[DFT-r2SCAN] Mg4Pt2PdCu (R-3m, #166): electronic density of states near the Fermi level (within about 0.2 eV) = 0.317 states/eV per atom, shear modulus (VRH average) = 29.03 GPa, Hill-averaged Young's modulus = 80.10 GPa, C11 = 186.3 GPa, C12 = 83.68 GPa, C13 = 62.08 GPa
[EV93] ZrHfCu (P4/nmm, #129): electronic density of states near the Fermi level (within about 0.2 eV) = 0.574 states/eV per atom